{"formula": "tantalum disulfide", "case": "two-dimensional (2D) nanosheet, two layers, turned 180°, S over a hollow", "xc": "LDA", "average DOS within approximately ±0.2 eV of the Fermi level [states/eV per atom]": 0.726, "binding energy per unit area between the two layers [J m-2]": 0.281}
{"formula": "GaTe", "case": "sheet", "xc": "PET-OMat-S+D3(BJ) (machine-learned potential)", "E_f [eV/atom]": -0.24}
{"formula": "MnCrNi2As2", "sg": "Pm, monoclinic", "case": "2 + 2 superlattice", "xc": "PBEsol", "mass per unit volume [g/cc]": 8.072, "average nearest-neighbour interatomic distance [Å]": 2.350, "length of lattice vector a [Å]": 5.995, "cell parameter along the b axis [Å]": 3.593, "c [Å]": 7.147, "cell angle beta (conventional cell) [°]": 91.17}
{"formula": "TaO2F", "sg": "P4/mmm", "xc": "PBE", "remark": "doubtful", "hole effective mass (harmonic mean over directions) [mₑ]": 1.691}
{"formula": "InGaSeTe", "case": "sheet, two layers, turned 180°, Te over Se", "xc": "optB88-vdW", "remark": "doubtful", "VBM depth below vacuum [eV]": 5.97}
{"formula": "VCo2Sn", "sg": "Fm-3m, cubic", "xc": "rSCAN", "net magnetization [μB per atom]": 0.75, "experimental value": "saturation moment per atom = 0.302 μB (L2_1 Heusler)"}
{"formula": "CuAu-ordered GaSb0.5As0.5", "sg": "P-4m2, tetragonal", "case": "1 + 1 superlattice", "xc": "r²SCAN", "mean atomic volume [Å³ per atom]": 25.7}
{"formula": "WSeTe", "case": "two-dimensional (2D) nanosheet, two layers, parallel, Se over W", "xc": "LDA", "binding energy per unit area between the two layers [J m-2]": 0.220}
{"formula": "Cr2Se2Te", "case": "two-dimensional (2D) nanosheet, two layers, parallel, Te over a deeper Se", "xc": "r²SCAN+rVV10", "maximum site-projected spin moment [Bohr magnetons]": 3.251}
{"formula": "C15 CaAl2", "sg": "Fd-3m", "xc": "r²SCAN+rVV10", "calculated band gap Eg [eV]": 0.00}
{"formula": "Fe2SbSe", "sg": "P-6m2", "xc": "LDA", "net magnetization [μB per atom]": 0.61}
{"formula": "ferroelectric lithium tantalate", "sg": "R3c, rhombohedral", "xc": "HSE06@PBE", "calculated band gap Eg [eV]": 5.66, "experimental value": "band gap = 4.7 eV"}
{"formula": "Cs2Sn2IBrCl4", "sg": "P4/mmm", "case": "1 + 1 superlattice", "xc": "HSE06@PBE", "remark": "doubtful: differences from other cells or methods may come from unequal k-meshes, smearings or other settings", "calculated band gap Eg [eV]": 1.12}
{"formula": "lead selenide", "case": "two-dimensional (2D) nanosheet, two layers, turned 180°, Pb over a hollow", "xc": "HSE06@PBE", "calculated smallest direct gap [eV]": 1.054}
{"formula": "ordered Al0.25In0.25Ga0.5Sb0.25As0.75", "sg": "R3m, rhombohedral", "case": "1 + 1 superlattice", "xc": "SevenNet-0+D3(BJ) (machine-learned potential)", "Hill shear modulus [GPa]": 18.41, "aggregate Young's modulus Y (VRH) [GPa]": 49.61, "second-order elastic constant C11 [GPa]": 79.30, "second-order elastic constant C12 [GPa]": 39.37, "second-order elastic constant C13 [GPa]": 38.68, "second-order elastic constant C33 [GPa]": 98.93}
{"formula": "Cd3ZnTeSSe2", "sg": "Pm", "case": "2 + 2 superlattice", "xc": "mBJ", "remark": "doubtful: the cells may differ in a second way, such as a distortion that only some of them made, so their differences needn't come from the stated change", "hole effective mass (harmonic mean over directions) [mₑ]": 0.517}
{"formula": "TiMoSiGe", "sg": "P-6m2, hexagonal", "case": "4 + 4 superlattice", "xc": "PBE", "E_f [eV/atom]": -0.30}
{"formula": "GaAlBiSb", "sg": "P3m1", "case": "4 + 4 superlattice", "xc": "PBEsol", "mean atomic volume [Å³ per atom]": 30.4}
{"formula": "tin disulfide", "case": "two-dimensional (2D) nanosheet, two layers, parallel, S over Sn", "xc": "PBEsol+D3", "EA [eV]": 5.53}
{"formula": "ordered Sn0.5Ge0.5S0.25Se0.75", "sg": "Pm, monoclinic", "case": "2 + 2 superlattice", "xc": "GW (G0W0 from PBE)", "calculated band gap Eg [eV]": 0.80}
{"formula": "A-type Y2O3", "sg": "P-3m1", "xc": "PBEsol", "length of lattice vector a [Å]": 3.630, "c [Å]": 5.772, "mass per unit volume [g/cc]": 5.693, "average nearest-neighbour interatomic distance [Å]": 2.253, "Y–neighbour distance averaged over the 7 closest atoms [Å]": 2.352, "experimental value": "Y2O3 (cubic, Ia-3): density = 5.03 g/cm³ (theoretical density)"}
{"formula": "WSSe", "case": "sheet, two layers, parallel, S over W", "xc": "rSCAN", "remark": "doubtful", "VBM depth below vacuum [eV]": 4.56}
{"formula": "ordered Zr0.5Ti0.5", "sg": "P-3m1, trigonal", "case": "2 + 2 superlattice", "xc": "PBEsol", "mass per unit volume [g/cc]": 5.920, "average nearest-neighbour interatomic distance [Å]": 2.905, "length of lattice vector a [Å]": 3.035, "c [Å]": 9.783, "Zr–neighbour distance averaged over the 12 closest atoms [Å]": 3.075, "Ti–neighbour distance averaged over the 12 closest atoms [Å]": 2.970}
{"formula": "ordered ZrGe0.5Si0.5O4", "sg": "I-4, tetragonal", "xc": "PBE", "calculated band gap Eg [eV]": 3.97}